First-principles data

Formula; System; Method; d(H–N) at the TS (bond formed) [Å]; d(Ta–O) at the TS (bond formed) [Å]; R(O-H) in the transition-state geometry, bond broken [Å]; R(Ta-N) in the transition-state geometry, bond broken [Å]; Lower bound on the TS imaginary frequency [cm⁻¹]
hydroxylated monoclinic ZrO₂(1̄11) with 4.5×10¹⁴ cm⁻² bridging OH groups; reaction O-H* + Ta(NtBu)(NEt2)3 → O-Ta(NtBu)(NEt2)2* + HNEt2 (first ligand exchange), surface supercell of 1.33 nm²; r²SCAN+rVV10; 2.05; 2.17; 0.98; 2.13; 52